1. ordered Ge2.5Si0.5N4 (R-3m): rSCAN hole mass (harmonic mean over directions) 0.774 m_e
2. ordered Cd0.8Zn0.2Te (R3m): DFT-PBEsol hole mass (harmonic mean over directions) 0.147 m_e, shear modulus (Hill average) 15.87 GPa, Young's modulus (Hill average) 42.48 GPa, elastic constant C11 67.77 GPa, elastic constant C12 32.46 GPa